DFT results

According to r2SCAN+rVV10, monoclinic TlCuMnTe2Se [P21/m, No. 11] has a Vzz at the Tl nucleus of 5.35 ×10²¹ V/m², an asymmetry parameter η of the Tl EFG tensor of 0.03, a Vzz at the Cu nucleus of -1.87 ×10²¹ V/m², an asymmetry parameter η of the Cu EFG tensor of 0.73, a Cu NQCC (absolute value) of 9.96 MHz and a highest Cu NQR frequency of 5.41 MHz. According to r2SCAN+U, trigonal In2TiF6 [P-3m1, No. 164] (remark: elastically unstable) has a ρ of 4.48 g cm⁻³.